Computed values

MS1 run on L12 YPd3 [Pm-3m], (111) surface, 7.0 Å film finished: work function = 4.03 eV
GGA-PBEsol run on trigonal Sn3Ge3Se5Te [P3m1], neutral point defect Se_i, 36-atom cell finished: largest shift of a host atom = 0.755 Å
GGA-PBEsol run on rhombohedral Sn2In3AuS8 [R3m], neutral point defect V_Sn (4-fold site), 28-atom cell, from the pure elements finished: formation energy = 0.66 eV
rVV10 run on tetragonal CaMgIn [P4/nmm], (001) surface, 16.4 Å film finished: work function = 3.16 eV